Simulation summary

We ran PW91 on 1T-NiTe2 [P-3m1] and found that its average DOS within approximately ±0.4 eV of the Fermi level is 0.538 states/eV per atom.

When a neutral selenium vacancy (V_{Se}) (site 3 of 4) in ordered W0.25Mo0.75Se2 [P-6m2] (36-atom cell, from the pure elements) is calculated with DFT-LDA (remark: doubtful: it includes the strain energy of another functional's geometry), the defect formation enthalpy ΔHf is 3.11 eV.

We ran PET-OMat-S (machine-learned potential) on CaCo2As2 [I4/mmm] and found that its mean atomic volume is 16.5 Å3/atom.

We ran DFT-LDA on gallium substituting for silicon (Ga_{Si}) (3-fold site) in Si2CGe [R3m] (1 in 14) (remark: doubtful) and found that its average DOS within approximately ±0.4 eV of the Fermi level is 0.192 states/eV per atom.